Simulation summary

1. zinc-blende BAs (F-43m, #216), silicon diffusing interstitially, q=+2: HSE06 hybrid DFT (remark: In r2SCAN a form with the displaced host atom further from the guest, or the host further rearranged, lies up to 0.8 eV below the lowest compact form) migration barrier (in all three dimensions) 1.57 eV
2. grossular (Al2Ca3Si3O12), point defect Mn_Al: r2SCAN with HSE06 band edges zero phonon line (hole capture at charge -1) 3.99 eV, relaxation energy (hole capture at charge -1) 1.35 eV, mean phonon energy (hole capture at charge -1) 77 meV, lower bound on the Huang Rhys factor (hole capture at charge -1) 17.6, classical barrier to nonradiative capture (hole capture at charge -1) 1.29 eV, emission peak if radiative (hole capture at charge -1) 2.64 eV